First-principles data

Ca2FeO3 (space group Immm), on the lattice of Sr2FeO3; DFT-r2SCAN; largest local magnetic moment (spin contribution): 3.495 μB
MnCu2SnTe3Se (space group Cm); HSEsol; largest local magnetic moment (spin contribution): 4.507 μB